HSE06-D3(BJ)//r²SCAN+rVV10 run on α-cristobalite SiO2(101) at a coverage of 4.9 NH2 nm⁻², reaction N-H* + AlMe2(OiPr) → N-AlMe(OiPr)* + CH4 (first ligand exchange), A = 1.63 nm² per surface cell (remark: r2SCAN+rVV10 missed its lab check on barriers; the surface is metastable, as it has a lower form) finished: activation energy with respect to the adsorbed reactant = 1.37 eV, E_TS − E(separated reactants) = -0.34 eV, energy barrier of the reverse surface reaction, from adsorbed products = 2.11 eV
RPBE//r²SCAN+rVV10 run on otherwise bare Si(001)-(2×1) strained −3.0% in plane, reaction SiH2* → SiH* + H* (decomposition of an adsorbed fragment; the group's H moves to a surface Si atom that is bonded to its site) bridging neighbouring atoms of two dimers in one row (Si and Si), A = 2.22 nm² per surface cell (remark: r2SCAN+rVV10 missed its lab check on barriers; a spin crossing wasn't calculated; a state with two lone dangling bonds may have a lower, spin-polarized form) finished: activation energy = 0.78 eV
ωB97M-V//r²SCAN+rVV10 with a CCSD(T) cluster correction run on hydrogen-passivated (2×1) reconstruction of the silicon (001) surface, outside the reaction site, reaction Br* + H* → HBr(g) (recombinative desorption) at the two atoms of one dimer (Si-Br and Ge-H), A = 2.36 nm² per surface cell (remark: r2SCAN+rVV10 missed its lab check on barriers; no saddle was found) finished: activation energy = 2.80 eV
r²SCAN+rVV10 run on amorphous Si3N4 with 4.3 NH2 and 4.3 NH per nm², reaction N-H* + Hf(OiPr)4 → N-Hf(OiPr)3* + iPrOH (Hf(OiPr)4 = tetraisopropoxohafnium), 2.33 nm² cell (remark: this method missed its lab check on barriers; its edge-sharing tetrahedra may be unusually reactive; one patch of a glass that a learned potential made; the slab has a lower form) finished: energy barrier with respect to the adsorbed state = 0.91 eV, energy of the transition state with respect to the separated reactants = -1.19 eV